Relaxed structures from a DFT study of interstitial Ni at the Ga core of the 90° Shockley partial in GaAs (F-43m)

They can include metastable forms and reference structures, such as a clean host or a free molecule. Learned potentials proposed many of the starting structures, and made any amorphous part.

The defect in the dipole's cell (As288Ga288Ni, charge +2), relaxed in r2SCAN:
577
Lattice="19.6274 -19.6999 0.0151 21.968 19.6999 -0.0305 0 0 16.0337" pbc="T T T"
As 10.982 -10.262 0.016
As 17.97 -10.251 0.008
Ga 20.289 -9.433 0.005
As 20.323 -6.975 0.012
As 27.202 -6.987 0.006
Ga 22.641 -6.153 0.009
Ga 29.506 -6.197 0.023
Ga 15.699 -6.141 0.014
As 15.812 -3.68 0.025
As 22.76 -3.693 0.011
As 29.563 -3.741 0.015
Ga 18.177 -2.869 0.022
Ga 25.081 -2.864 0.001
Ga 20.827 0.421 0.014
As 35.45 2.822 -0.002
As 21.134 2.867 0.01
As 14.358 2.997 0
Ga 23.469 3.703 0.002
Ga 16.645 3.751 0.01
As 30.603 6.097 0.027
As 16.71 6.184 0.013
As 23.58 6.156 0.002
Ga 32.941 6.948 -0.006
Ga 19.006 6.988 0.003
Ga 25.911 6.966 0.002
As 12.136 9.42 -0.009
As 19.022 9.434 0.005
As 25.945 9.426 -0.005
Ga 14.434 10.211 0.029
Ga 28.27 10.242 0.002
Ga 21.32 10.257 -0.007
As 21.277 12.711 -0.014
As 28.242 12.708 -0.02
Ga 16.691 13.465 -0.01
Ga 23.577 13.529 -0.022
As 18.49 -0.422 0.051
Ga 30.589 3.612 0.083
As 14.406 12.648 0.071
Ga 31.875 -3.015 0.216
Ga 13.879 0.619 0.276
As 32.436 -0.626 0.721
Ga 11.591 0.655 1.211
As 34.73 -0.619 1.734
As 12.2 -3.559 1.875
Ga 24.321 0.424 1.941
As 10.982 2.961 1.866
Ga 6.488 3.764 1.904
Ga 8.706 7.015 1.946
As 16.988 -16.819 2.001
Ga 19.289 -15.984 1.999
As 19.173 -13.534 2.004
As 26.047 -13.502 1.976
Ga 14.473 -12.75 2.011
Ga 21.474 -12.711 1.998
As 14.468 -10.267 2.008
As 21.441 -10.259 2.005
As 28.309 -10.257 1.995
Ga 30.618 -9.502 2.005
Ga 9.814 -9.41 2.023
Ga 16.802 -9.437 2.015
Ga 23.741 -9.432 2.007
As 30.607 -7.078 2.012
As 16.839 -6.967 2.027
As 23.77 -6.982 2.01
As 9.826 -6.913 2.001
Ga 19.177 -6.155 2.019
Ga 26.074 -6.173 2.006
Ga 12.169 -6.056 1.954
As 4.997 -3.705 1.996
As 19.3 -3.695 2.03
As 26.165 -3.718 2.004
Ga 35.108 -3.038 2.006
Ga 21.639 -2.861 2.012
Ga 28.47 -2.933 2.016
Ga 7.305 -2.849 2.008
Ga 14.646 -2.822 2.01
As 28.79 -0.477 1.95
As 6.866 -0.402 1.966
As 21.961 -0.413 2
Ga 4.52 0.436 1.956
Ga 39.28 0.429 1.96
As 4.234 2.885 1.964
As 17.7 2.868 2.023
As 24.634 2.869 1.994
Ga 34.158 3.568 2.003
Ga 20.014 3.695 2.017
Ga 27.009 3.664 2
Ga 13.223 3.849 1.962
As 20.123 6.149 2.01
As 27.087 6.132 2
As 34.104 6.068 1.99
As 13.275 6.258 2.004
Ga 29.436 6.931 2.037
Ga 15.584 6.995 2.015
Ga 22.433 6.979 2.006
As 15.585 9.427 2.03
As 22.468 9.436 2.001
As 29.461 9.419 2.007
Ga 17.876 10.243 2.01
Ga 24.783 10.254 1.997
As 17.835 12.689 2.007
As 24.752 12.714 1.987
Ga 20.119 13.522 1.993
Ga 27.067 13.535 1.983
As 20.008 15.976 1.977
Ga 22.286 16.813 1.968
As 21.975 19.272 1.965
Ga 32.892 -6.3 2.118
As 15.093 -0.396 2.133
Ga 17.43 0.418 2.082
As 31.711 2.768 2.135
As 32.855 -3.87 2.241
Ga 31.035 0.394 2.451
As 11.453 -0.355 3.622
As 38.083 -0.431 3.902
Ga 27.644 0.402 3.905
Ga 35.696 0.414 3.872
Ga 7.89 0.672 3.864
Ga 9.911 3.808 3.89
As 9.857 6.234 3.949
As 20.452 -16.823 4.001
Ga 22.736 -15.984 3.993
As 15.679 -13.545 4.009
As 22.622 -13.54 4.003
Ga 18 -12.719 4.007
Ga 24.91 -12.718 3.997
As 10.982 -10.272 4.02
As 17.973 -10.261 4.012
As 24.869 -10.275 4.007
Ga 27.162 -9.474 4.001
Ga 13.304 -9.4 4.003
Ga 20.29 -9.442 4.01
As 20.328 -6.985 4.015
As 27.159 -7.044 4.01
As 13.322 -6.907 3.985
Ga 29.468 -6.333 4.015
Ga 22.641 -6.156 4.012
Ga 8.671 -6.062 4.017
Ga 15.68 -6.118 4.029
As 29.459 -3.919 4.004
As 36.24 -3.768 4.03
As 22.758 -3.701 4.011
As 15.767 -3.648 4.045
As 8.652 -3.508 4.002
Ga 3.791 -2.899 3.996
Ga 18.154 -2.854 4.03
Ga 25.073 -2.877 4.004
Ga 11.145 -2.792 3.95
As 3.471 -0.439 3.971
As 25.343 -0.425 3.979
Ga 1.138 0.425 3.982
Ga 20.856 0.421 4.033
As 28.149 2.824 4.026
As 14.26 2.911 3.978
As 21.149 2.869 4.014
As 35.421 2.855 3.99
As 7.613 3.04 3.95
Ga 16.587 3.695 4.021
Ga 23.485 3.7 4.002
Ga 37.759 3.697 3.968
As 16.678 6.147 4.022
As 23.594 6.16 4.004
Ga 32.941 6.933 4.003
Ga 12.147 7.032 4.007
Ga 18.984 6.963 4.013
Ga 25.926 6.978 4.001
As 19.013 9.415 4.01
As 25.967 9.448 3.998
As 12.131 9.453 4.015
Ga 14.444 10.2 4.042
Ga 21.312 10.247 4.005
Ga 28.299 10.279 4.003
As 21.274 12.703 3.997
As 28.298 12.769 3.987
Ga 16.692 13.483 4.019
Ga 23.575 13.523 3.99
As 23.461 15.98 3.975
Ga 18.855 16.817 3.974
As 18.494 -0.409 4.096
Ga 13.954 0.467 4.122
Ga 30.571 3.604 4.131
As 30.597 6.09 4.069
As 14.425 12.627 4.081
Ga 31.669 -3.044 4.245
Ni 9.339 -0.868 4.715
As 31.152 -0.641 4.771
As 28.849 -0.625 5.764
Ga 10.68 0.704 5.77
As 34.778 -0.482 5.919
Ga 4.62 0.428 5.925
Ga 39.256 0.422 5.913
As 21.988 19.28 5.94
As 16.97 -16.824 6.004
Ga 19.281 -15.993 6.003
As 19.165 -13.54 6.012
As 26.061 -13.505 6.009
Ga 14.51 -12.707 6.013
Ga 21.47 -12.721 6.011
As 21.433 -10.267 6.016
As 28.314 -10.255 6.005
As 14.485 -10.239 6.004
Ga 30.615 -9.475 6.037
Ga 9.816 -9.417 6.024
Ga 16.816 -9.428 6.014
Ga 23.733 -9.443 6.009
As 16.854 -6.968 6.015
As 23.755 -6.995 6.017
As 30.605 -7.049 6.043
As 9.829 -6.92 6.028
Ga 19.188 -6.155 6.018
Ga 26.059 -6.202 6.015
Ga 12.176 -6.084 6.011
As 26.125 -3.757 6.016
As 5.004 -3.712 6.002
As 19.312 -3.699 6.018
As 12.222 -3.589 6.019
Ga 28.424 -3.028 5.989
Ga 7.332 -2.911 6.026
Ga 21.65 -2.866 6.016
Ga 35.081 -2.944 6.015
As 7.059 -0.449 5.985
As 21.976 -0.419 6.024
Ga 24.299 0.436 6.002
As 4.267 2.873 5.973
As 17.689 2.869 6.029
As 24.618 2.879 6.013
As 10.967 3.059 5.957
Ga 20.015 3.69 6.014
Ga 26.976 3.693 6.003
Ga 34.238 3.686 6.032
Ga 6.516 3.759 6.021
Ga 13.296 3.783 6.017
As 20.123 6.148 6.016
As 34.157 6.148 6.006
As 13.269 6.211 6.011
As 27.076 6.153 6.013
Ga 8.719 7.011 5.971
Ga 15.575 6.983 6.032
Ga 22.437 6.974 6.008
Ga 29.42 6.96 6.046
As 15.582 9.418 6.046
As 22.471 9.433 6.007
As 29.456 9.438 6.018
Ga 17.879 10.229 6.016
Ga 24.787 10.25 6.003
As 17.845 12.672 6.011
As 24.756 12.712 5.993
Ga 20.123 13.53 5.999
Ga 27.073 13.527 5.991
As 20.014 15.987 5.982
Ga 22.297 16.821 5.978
Ga 32.902 -6.288 6.096
Ga 14.631 -2.791 6.068
Ga 17.296 0.429 6.084
As 31.911 2.821 6.149
As 32.868 -3.856 6.173
As 14.867 -0.331 6.233
Ga 32.552 0.441 6.456
As 10.242 -0.446 7.869
As 25.499 -0.422 7.944
As 38.231 -0.438 7.946
Ga 27.894 0.415 7.9
Ga 35.934 0.39 7.872
As 20.453 -16.827 8
Ga 22.741 -16 8.005
As 15.683 -13.533 8.02
As 22.634 -13.543 8.006
Ga 18.003 -12.71 8.019
Ga 24.911 -12.679 8.006
As 10.982 -10.262 8.035
As 17.97 -10.25 8.023
As 24.883 -10.237 8.011
Ga 13.315 -9.428 8.014
Ga 20.289 -9.433 8.021
Ga 27.184 -9.432 8.008
As 13.356 -6.953 7.997
As 20.323 -6.975 8.027
As 27.202 -6.987 8.02
Ga 8.601 -6.155 8.04
Ga 22.64 -6.152 8.022
Ga 29.505 -6.197 8.04
Ga 15.704 -6.145 8.022
As 36.232 -3.792 8.002
As 8.525 -3.696 8.049
As 15.827 -3.685 8.021
As 22.76 -3.693 8.024
As 29.561 -3.741 8.032
Ga 3.831 -2.873 8.016
Ga 10.853 -2.861 7.961
Ga 18.189 -2.869 8.025
Ga 25.08 -2.863 8.015
As 3.574 -0.408 7.986
As 18.515 -0.423 8.025
Ga 1.178 0.422 7.969
Ga 20.844 0.423 8.005
As 35.451 2.825 8.013
As 7.647 2.896 8.001
As 21.14 2.87 8.021
As 28.184 2.853 7.984
As 14.379 3.012 8.043
Ga 23.473 3.706 8.015
Ga 37.762 3.71 7.993
Ga 9.874 3.824 8.007
Ga 16.662 3.766 8.04
As 30.602 6.098 8.044
As 9.847 6.242 7.984
As 16.72 6.197 8.036
As 23.583 6.16 8.017
Ga 32.939 6.948 8.011
Ga 12.15 7.007 8.019
Ga 19.016 6.999 8.024
Ga 25.913 6.969 8.018
As 12.138 9.43 8.015
As 19.031 9.444 8.023
As 25.948 9.43 8.013
Ga 28.274 10.245 8.024
Ga 21.329 10.268 8.012
As 21.29 12.724 8.004
As 28.249 12.712 8.007
Ga 16.693 13.468 8.008
Ga 23.593 13.545 7.999
As 23.49 16.004 7.983
Ga 18.854 16.798 7.988
Ga 7.953 0.437 8.084
Ga 30.587 3.613 8.1
Ga 14.437 10.217 8.052
As 14.408 12.652 8.089
Ga 31.873 -3.015 8.233
Ga 13.899 0.636 8.351
As 32.431 -0.626 8.738
Ga 11.704 0.631 9.471
As 34.727 -0.617 9.748
As 12.264 -3.598 9.907
As 22.006 19.279 9.938
As 16.994 -16.817 10.011
Ga 19.297 -15.985 10.011
As 19.176 -13.534 10.016
As 26.048 -13.496 9.999
Ga 14.473 -12.749 10.026
Ga 21.479 -12.714 10.011
As 14.468 -10.267 10.025
As 21.441 -10.26 10.019
As 28.306 -10.239 10.013
Ga 30.617 -9.495 10.028
Ga 9.819 -9.411 10.046
Ga 16.801 -9.435 10.03
Ga 23.741 -9.432 10.019
As 30.607 -7.072 10.031
As 16.839 -6.965 10.041
As 23.768 -6.98 10.024
As 9.835 -6.919 10.037
Ga 19.176 -6.152 10.033
Ga 26.072 -6.171 10.021
Ga 12.186 -6.081 9.976
As 5.031 -3.68 10.032
As 19.301 -3.691 10.043
As 26.162 -3.716 10.02
Ga 35.107 -3.035 10.021
Ga 21.64 -2.858 10.026
Ga 28.467 -2.932 10.033
Ga 14.702 -2.816 10.016
As 28.785 -0.476 9.968
As 21.96 -0.41 10.008
Ga 4.659 0.428 10.041
Ga 24.319 0.425 9.954
Ga 39.301 0.432 9.951
As 4.244 2.871 9.998
As 10.985 2.949 9.959
As 17.727 2.872 10.04
As 24.634 2.87 10.009
Ga 34.158 3.569 10.018
Ga 20.03 3.703 10.032
Ga 27.009 3.664 10.016
Ga 6.486 3.77 9.978
Ga 13.228 3.844 10.015
As 27.088 6.133 10.017
As 34.103 6.069 10.006
As 20.134 6.156 10.027
As 13.282 6.256 10.036
Ga 8.699 7.037 9.98
Ga 15.588 6.999 10.04
Ga 22.442 6.987 10.023
As 15.589 9.43 10.05
As 22.476 9.444 10.018
As 29.464 9.42 10.028
Ga 17.88 10.247 10.028
Ga 24.79 10.265 10.015
As 17.839 12.693 10.023
As 24.764 12.727 10.007
Ga 20.124 13.527 10.009
Ga 27.081 13.556 10.012
As 20.014 15.981 9.991
Ga 22.294 16.818 9.98
Ga 32.893 -6.297 10.136
Ga 7.347 -2.808 10.076
As 15.23 -0.407 10.111
Ga 17.516 0.416 10.069
Ga 29.436 6.932 10.055
As 7.034 -0.348 10.18
As 31.71 2.768 10.152
As 32.855 -3.867 10.258
Ga 31.031 0.394 10.469
As 11.802 -0.385 11.73
As 38.091 -0.428 11.897
Ga 27.637 0.402 11.924
Ga 35.702 0.415 11.879
As 20.44 -16.824 12.016
Ga 22.725 -15.987 12.016
As 15.68 -13.544 12.023
As 22.618 -13.54 12.018
Ga 18.001 -12.717 12.02
Ga 24.904 -12.71 12.015
As 10.985 -10.275 12.042
As 17.972 -10.258 12.028
As 24.864 -10.268 12.023
Ga 27.156 -9.464 12.02
Ga 13.307 -9.402 12.025
Ga 20.29 -9.439 12.024
As 20.325 -6.981 12.032
As 27.156 -7.035 12.028
As 13.329 -6.913 12.014
Ga 29.466 -6.329 12.033
Ga 22.638 -6.153 12.028
Ga 15.683 -6.117 12.047
Ga 8.672 -6.021 12.039
As 29.458 -3.916 12.021
As 36.241 -3.766 12.044
As 22.753 -3.697 12.029
As 8.702 -3.508 12.039
Ga 3.779 -2.884 12.015
Ga 18.164 -2.851 12.05
Ga 25.069 -2.876 12.022
Ga 11.189 -2.772 11.95
As 3.435 -0.429 11.974
As 25.334 -0.423 11.999
Ga 1.122 0.423 11.975
As 28.147 2.824 12.043
As 14.298 2.873 11.992
As 21.157 2.871 12.032
As 35.423 2.856 12.003
As 7.58 3.007 11.991
Ga 16.592 3.692 12.034
Ga 23.489 3.701 12.019
Ga 37.76 3.698 11.98
Ga 9.854 3.834 11.964
As 16.688 6.143 12.039
As 23.598 6.162 12.021
As 9.85 6.256 11.969
Ga 32.942 6.932 12.021
Ga 12.142 7.034 12.033
Ga 18.988 6.964 12.03
Ga 25.928 6.981 12.018
As 19.015 9.415 12.027
As 12.133 9.456 12.034
As 25.971 9.451 12.015
Ga 21.312 10.249 12.022
Ga 28.301 10.287 12.022
As 21.273 12.704 12.013
As 28.308 12.774 12.009
Ga 16.693 13.485 12.035
Ga 23.573 13.526 12.006
As 23.455 15.981 11.989
Ga 18.855 16.819 11.986
As 15.781 -3.649 12.068
As 18.526 -0.408 12.115
Ga 14.092 0.401 12.105
Ga 20.874 0.421 12.054
Ga 30.57 3.604 12.148
As 30.597 6.089 12.087
Ga 14.444 10.203 12.061
As 14.426 12.629 12.098
Ga 8.087 0.62 12.247
Ga 31.668 -3.042 12.261
As 31.151 -0.639 12.789
Ga 10.305 0.614 13.333
As 28.847 -0.623 13.782
As 34.788 -0.48 13.932
Ga 39.24 0.419 13.92
As 10.945 2.93 13.926
As 21.958 19.278 13.935
As 16.96 -16.826 14.02
Ga 19.268 -15.992 14.018
As 19.16 -13.539 14.028
As 26.043 -13.493 14.03
Ga 14.512 -12.707 14.031
Ga 21.465 -12.716 14.023
As 21.43 -10.263 14.032
As 14.487 -10.238 14.026
As 28.308 -10.245 14.023
Ga 9.817 -9.411 14.042
Ga 16.817 -9.425 14.034
Ga 23.731 -9.44 14.026
As 16.852 -6.963 14.039
As 23.754 -6.992 14.034
As 9.829 -6.917 14.039
Ga 19.186 -6.152 14.039
Ga 26.058 -6.2 14.035
Ga 12.173 -6.068 14.034
As 26.124 -3.755 14.035
As 4.992 -3.712 14.01
As 19.308 -3.695 14.046
As 12.227 -3.578 14.04
Ga 28.424 -3.027 14.007
Ga 21.646 -2.864 14.039
Ga 35.083 -2.943 14.031
Ga 7.292 -2.823 14.002
As 6.729 -0.41 14
Ga 4.454 0.421 14.005
Ga 24.293 0.435 14.028
As 4.229 2.881 14.003
As 17.7 2.865 14.043
As 24.616 2.879 14.034
Ga 13.235 3.724 13.995
Ga 20.018 3.689 14.032
Ga 26.975 3.692 14.021
Ga 34.24 3.685 14.048
Ga 6.484 3.772 14.005
As 20.125 6.146 14.033
As 34.159 6.146 14.023
As 13.261 6.169 14.016
As 27.077 6.152 14.03
Ga 8.703 7.024 13.981
Ga 15.56 6.965 14.041
Ga 22.437 6.972 14.024
As 22.469 9.43 14.023
As 29.457 9.437 14.033
Ga 17.872 10.221 14.031
Ga 24.784 10.247 14.018
As 17.84 12.666 14.026
As 24.749 12.707 14.008
Ga 20.116 13.524 14.014
Ga 27.062 13.531 14.001
As 20.002 15.982 13.997
Ga 22.28 16.818 13.988
Ga 30.611 -9.472 14.052
As 30.605 -7.046 14.06
Ga 32.902 -6.286 14.112
Ga 14.639 -2.79 14.092
As 21.967 -0.417 14.059
Ga 17.335 0.423 14.113
Ga 29.421 6.96 14.063
As 15.577 9.404 14.061
As 32.87 -3.854 14.189
As 14.946 -0.342 14.25
As 31.913 2.821 14.165
Ga 32.558 0.44 14.47
As 10.15 -0.398 15.619
Ga 10.797 -2.782 15.927
Ga 27.895 0.415 15.918
Ga 35.937 0.388 15.892
Ga 9.863 3.801 15.92
As 20.427 -16.825 16.022
Ga 22.711 -15.984 16.01
As 15.683 -13.535 16.039
As 22.621 -13.532 16.026
Ga 18.002 -12.71 16.038
Ga 24.901 -12.672 16.02
As 24.879 -10.233 16.032
Ga 13.313 -9.421 16.035
Ga 27.182 -9.433 16.028
As 13.351 -6.943 16.019
Ga 8.588 -6.14 16.035
As 36.23 -3.794 16.019
As 8.493 -3.679 16.021
Ga 3.789 -2.886 16.015
As 3.393 -0.435 16.014
As 25.5 -0.423 15.964
As 38.236 -0.438 15.968
Ga 1.067 0.416 16.005
Ga 7.865 0.416 15.956
As 7.63 2.888 15.973
As 28.185 2.853 16.002
Ga 37.76 3.708 16.012
As 9.841 6.224 15.976
Ga 12.142 6.994 16.01
As 23.46 15.985 15.995
Ga 18.851 16.797 16.006
